{"compound": "Mn₃Fe₂CoNi₃", "space_group": "#99", "method": "DFT-r2SCAN", "compression modulus [GPa]": 159}
{"compound": "Im-3m W(100) on P6322 CaTa4O11(10-12)", "method": "r2SCAN+rVV10 with HSE06 band edges", "remark": "this method failed a lab check: a barrier's change between two metals on one substrate", "ΦBn [eV]": 0.969, "ΦBp [eV]": 3.98}
{"compound": "Ni₃ZnAl₆", "space_group": "#164", "method": "DFT-r2SCAN", "formation energy [eV atom⁻¹]": -0.47}
{"compound": "Pd/In₂AsP(001)", "method": "DFT-r2SCAN", "interface energy [J/m2]": -1.49}
{"compound": "cubic Na₂S(111)/trigonal CaMg₂Sb₂(0001) stack", "method": "r2SCAN+rVV10", "work of interfacial separation [J/m2]": 1.00, "minimum distance across the interface d_min [angstrom]": 2.54, "interface dipole [eV]": -1.75}
{"compound": "bcc Mo(110)/orthorhombic SrZnO₂(100) stack", "method": "r2SCAN+rVV10", "minimum distance across the interface d_min [angstrom]": 1.80, "interface dipole [eV]": 1.67}
{"compound": "orthorhombic BaTiO₃(100)/cubic RbI(100) stack", "method": "r2SCAN+rVV10", "work of interfacial separation [J/m2]": 0.392, "minimum distance across the interface d_min [angstrom]": 2.94, "interface dipole [eV]": 0.196}
{"compound": "tetragonal Pt₃Ge(101)/trigonal MgO₂H₂(0001) stack", "method": "r2SCAN+rVV10", "remark": "this method failed a lab check: work of separation", "work of interfacial separation [J/m2]": 0.484}
{"compound": "orthorhombic TlAgTe(001)/orthorhombic ScAlO₃(110)", "method": "r2SCAN+rVV10 with HSE06 band edges", "barrier height for holes going from TlAgTe to ScAlO₃ [eV]": 3.14, "barrier height for electrons going from ScAlO₃ to TlAgTe [eV]": -2.52}
{"compound": "hexagonal AlN(10-10)/hexagonal InN(10-10)", "method": "r2SCAN+rVV10 with HSE06 band edges", "barrier height for holes going from AlN to InN [eV]": -1.31, "barrier height for electrons going from InN to AlN [eV]": 3.65, "experiment": "the interface of AlN with InN: conduction band offset = 4 eV (AlN's edge is the higher, derived from XPS valence band offset, type-I); the interface of InN with AlN (wurtzite): valence band offset = 1.32 eV (in size, film, AlN grown on InN, strained)"}
{"compound": "MoSSe/ZrSe₂ heterobilayer", "method": "HSE06 with r2SCAN's spin-orbit shift", "calculated Eg(ZrSe₂) [eV]": 1.08, "calculated Eg(MoSSe) [eV]": 1.94}
{"compound": "Sc(0001)/CaF₂(111)", "method": "r2SCAN+rVV10", "remark": "this method failed a lab check: a work of adhesion's change between two substrates", "work of separation (WoS) [J/m2]": 0.770, "W_adh (upper limit 2 × metal surface energy) [J/m2]": 0.771, "contact angle [deg]": 119}
{"compound": "Ta(110)/Ta-terminated Ta₂N(10−11)", "method": "r2SCAN+rVV10", "work of separation (WoS) [J/m2]": 4.63, "W_adh (upper limit 2 × metal surface energy) [J/m2]": 4.63, "contact angle [deg]": 51.7, "interface spacing [angstrom]": 1.77}
{"compound": "Co(10-10)–1L-WSSe (Se side down) interface", "method": "r2SCAN+rVV10", "Wad (unrelaxed) [J/m2]": 0.928, "interface distance d [angstrom]": 2.31, "contact work function [eV]": 4.84, "ΔE_vac on adding the sheet [eV]": -0.00812}
{"compound": "Fm-3m LiH(100) on Im-3 IrP3(100)", "method": "r2SCAN+rVV10 with HSE06 band edges", "barrier height for holes going from LiH to IrP₃ [eV]": -0.977, "barrier height for electrons going from IrP₃ to LiH [eV]": 2.29}
{"compound": "I4/mmm In(001) on Pmn21 Cu2CdSiSe4(010)", "method": "r2SCAN+rVV10 with HSE06 band edges", "remark": "this method failed a lab check: a barrier's change between two metals on one substrate", "ΦBn [eV]": 0.321, "ΦBp [eV]": 1.25}
{"compound": "hexagonal Mg(0001)/cubic HoTl(111) stack, coincidence cell 3", "method": "r2SCAN+rVV10", "work of interfacial separation [J/m2]": 1.45, "minimum distance across the interface d_min [angstrom]": 2.92, "contact potential [eV]": -0.370}
{"compound": "cubic Na₂Se(110)/rhombohedral Ba₃As₂O₈(01-12) stack, coincidence cell 2", "method": "r2SCAN+rVV10", "work of interfacial separation [J/m2]": 0.614, "minimum distance across the interface d_min [angstrom]": 2.27, "interface dipole [eV]": 0.963}
{"compound": "Al₅WO₉", "space_group": "#147", "method": "DFT-HSE06", "calculated VBM–CBM gap [eV]": 1.14}
{"compound": "GaAs/Hg0.25Zn0.75S0.4375Te0.5625 on GaAs0.75Sb0.25(110)", "method": "HSE06 + SOC", "barrier height for holes going from GaAs to Hg₀.₂₅Zn₀.₇₅S₀.₄₃₇₅Te₀.₅₆₂₅ [eV]": 0.227, "calculated Eg(GaAs) [eV]": 0.927, "calculated Eg(Hg₀.₂₅Zn₀.₇₅S₀.₄₃₇₅Te₀.₅₆₂₅) [eV]": 1.36}
{"compound": "cubic NaF(100)/cubic KCl(100)", "method": "r2SCAN+rVV10 with HSE06 band edges", "barrier height for holes going from NaF to KCl [eV]": -1.87, "barrier height for electrons going from KCl to NaF [eV]": 0.368}
{"compound": "rutile RuO₂(101)/hexagonal Ti₂InN(0001) stack", "method": "r2SCAN+rVV10", "work of interfacial separation [J/m2]": 5.92, "minimum distance across the interface d_min [angstrom]": 1.90, "contact potential [eV]": 0.428}
{"compound": "P2/c ZnWO4(010) on P212121 ZnO2H2(001)", "method": "r2SCAN+rVV10 with HSE06 band edges", "barrier height for holes going from ZnWO₄ to ZnO₂H₂ [eV]": -0.170, "barrier height for electrons going from ZnO₂H₂ to ZnWO₄ [eV]": -0.745}
{"compound": "hexagonal Ti(0001)/wurtz-kesterite Ag₂ZnSiS₄(010)", "method": "r2SCAN+rVV10 with HSE06 band edges", "remark": "this method failed a lab check: a barrier's change between two metals on one substrate", "ΦBn [eV]": 0.795, "ΦBp [eV]": 2.19}